Simulation summary

monoclinic Er2CeCs3S6 in C2/m by DFT-HSE06 (remark: 4f levels left out) => calculated direct band gap 2.79 eV
monoclinic PtRhSb6 in C2/m, Mössbauer hyperfine parameters of 121Sb by r2SCAN+rVV10 => mean isomer shift δ with respect to InSb -0.96 mm/s
hexagonal In6CuSb2 in P-62m by r2SCAN+rVV10 => enthalpy of formation 0.0 eV per atom
orthorhombic Zn4Ag3Pd in Pmna by DFT-r2SCAN => color coordinate L* 85, color coordinate a* 5, CIELAB b* 5, C* (CIELAB color) 7